{"formula": "MgGa2SiN4", "sg": "Pmn2_1, #31", "xc": "r²SCAN", "bulk modulus [GPa]": 193}
{"formula": "CsAlTe2", "sg": "I4/mcm, #140", "xc": "r2SCAN+rVV10", "bulk modulus [GPa]": 21}
{"formula": "NiZn4", "sg": "Im-3m, #229", "xc": "r²SCAN", "bulk modulus [GPa]": 89}
{"formula": "Ce3Zr9C8N4", "sg": "Pmm2, #25", "xc": "r²SCAN", "bulk modulus [GPa]": 200}
{"formula": "D019 Zr3Al", "xc": "r²SCAN", "bulk modulus [GPa]": 102}
{"formula": "CoPt", "sg": "C2/m", "xc": "r²SCAN", "bulk modulus [GPa]": 229}
{"formula": "ScZr6TaN8", "sg": "Fm-3m, #225", "xc": "GGA-PBEsol", "bulk modulus [GPa]": 273}
{"formula": "Ba4Cu5Ag", "sg": "Amm2, #38", "xc": "GGA-PBEsol", "bulk modulus [GPa]": 24}
{"formula": "MgHf6N3S6", "sg": "P-31m, #162", "xc": "r²SCAN", "bulk modulus [GPa]": 95}
{"formula": "LaYRu4Si4", "sg": "Cmmm, #65", "xc": "r²SCAN", "bulk modulus [GPa]": 143}
{"formula": "Ba8AcZn3Ta6O27", "sg": "P-31m, #162", "xc": "r²SCAN", "bulk modulus [GPa]": 156}
{"formula": "KCu6O8", "sg": "P4_2/nmc, #137", "xc": "r²SCAN", "bulk modulus [GPa]": 19}